Simulation summary

At the DD-PBE0 level, substitutional H on an O site (H_O) in low-density amorphous InGaZnO4 (5.53 g/cm³) (site-averaged value) (remark: a learned potential made the glass; not checked against measurements; some of its traps are shallow in r2SCAN, and may ionise in a larger cell) shows a (1+/1−) transition level below the conduction band of -0.04 eV and an Ec − E(+1/-1), both charge states taken after any downhill hop of -0.15 eV.